Simulation summary

VMoO3 (R-3) was studied in r²SCAN+U, where its largest atomic moment equals 1.65 μB and its magnetisation equals 0.00 T. Ba7Ta8O24 (No. 164) was studied in DFT (r2SCAN), where its shear modulus equals 78 GPa and its Young's modulus equals 201 GPa. YBi22MoAs8Se24 (No. 1) was studied in r²SCAN+rVV10, where its volume equals 29.2 Å³ per atom. MgZn2BeO4 (No. 121) was studied in DFT (r2SCAN), where its density equals 4.57 g/cm³, its energy above competing phases equals 76 meV/atom and its cohesive energy equals 4.69 eV/atom. Pd2Ge (No. 62) was studied in r²SCAN+rVV10, where its net magnetic moment equals 0.00 μB per atom. Within PET-MAD, in a cluster expansion on structures that the potential relaxed and DFT didn't, Sb2TeSe2 (No. 14) (pair: Se Te) is found to have a disordering temperature by a learned potential's cluster expansion of 370 K, a temperature of full disorder by a learned potential's cluster expansion of 2390 K, a share of antisites at 1000 K by a learned potential's cluster expansion of 50.5 % and an ordering energy by a learned potential's cluster expansion of 14 meV per atom. Within hybrid DFT (HSE06), AlSi3As4 (No. 212) is found to have a net magnetic moment of 0.00 μB per atom. NaTl3Cr2V2Cl12 (No. 1) was studied in DFT (r2SCAN), where its bulk modulus equals 15 GPa. Within DD-r²SCANH with spin-orbit coupling, HgZnSnGeP4 (I-4) is found to have a calculated band gap of 1.36 eV. Within hybrid DFT (HSE06), Cs3K(SO4)Te (No. 31) is found to have a net magnetic moment of 0.00 μB per atom. Within DFT (r2SCAN), a (001) slab of Na4PtO5 (No. 87) is found to have a work function of 4.56 eV. Within r²SCANh, ScNiAs (No. 216) is found to have a volume of 16.1 Å³ per atom. Within r²SCAN+D4, Sc3SeS (No. 129) is found to have a density of 3.98 g/cm³, an energy above competing phases of 103 meV/atom and a states at Fermi level of 0.43 per eV per atom. Ba2Mg2CuP3 (P63/mmc) was studied in hybrid DFT (HSE06), where its calculated band gap equals 1.05 eV. Li5IrSn2 (P-4m2) was studied in DFT (r2SCAN), where its shear modulus equals 31 GPa and its Young's modulus equals 76 GPa. Within DFT (r2SCAN), ScPdAl (Pnma) is found to have a net magnetic moment of 0.00 μB per atom.